GGA-PBEsol run on ScPSe (Pnma, #62) finished: formation energy = -1.35 eV/atom
rev-vdW-DF2 run on ZrTiSe4 (P2/m, #10) finished: formation energy = -1.24 eV/atom
r²SCAN run on KNaBa7Al12O24Te (R3m, #160) finished: shear modulus = 39 GPa, Young's modulus = 99 GPa
GGA-PBEsol run on Zr2VAl3 (R-3m, #166), (02-21) face finished: surface energy = 1.97 J/m2
r²SCAN run on ZnBeSi2N4 (P2_1, #4) finished: density = 4.15 g/cm³, cohesive energy = 5.36 eV/atom
r²SCAN run on VMn8Si2B9 (Cmcm, #63) finished: density = 6.16 g/cm³, energy above competing phases = 25 meV/atom, states at Fermi level = 0.22 per eV per atom
r²SCAN run on RbNaCa2Re2O10 (P4/nmm, #129) finished: mean surface energy of the equilibrium shape = 0.24 J/m², share of the equilibrium shape on its main form of face = 55 %, flatness of the equilibrium shape = 3.47, elongation of the equilibrium shape = 1, sphericity of the equilibrium shape = 0.72, formation energy of a 5 nm particle = -2.288 eV per atom
HSE run on CsBa3(CN2)(N3)F4 (Cmme, #67) finished: computed band gap = 4.00 eV
HSE run on SrIr2O6 (P-31m, #162) (remark: the magnetic order is undecided) finished: largest atomic moment = 0.80 μB, magnetisation = 0.00 T
r2SCAN+U run on NiSnO3 (R-3, #148) finished: density = 6.71 g/cm³, energy above competing phases = 52 meV/atom
r²SCAN run on Al3AsP2 (Cmc2_1, #36) finished: bulk modulus = 85 GPa
r2SCAN+rVV10 run on Be5Sb2Te4 (Pnma, #62) finished: bulk modulus = 59 GPa